DFT results

Crystal; System; Method; Remark; Core-level W 4f7/2 binding energy (from the Fermi level, calibrated to one measured line) [eV]; Core-level W 4f7/2 binding-energy shift (relative to the substrate's own line) [eV]
bare W(110) slab; "surface W atom (bonded to H and 10 W, and to C of the adsorbate; level with the adsorbate-free surface's top heavy atom) beside the adsorbed product of the step Cu(acac)2 → Cu(acac)* + acac*, at a coverage of 0.88/nm²"; RPBE ΔSCF on r2SCAN+rVV10 geometries; "its lab check passed, but had no case like this; the product may have lower forms"; 31.17; -0.22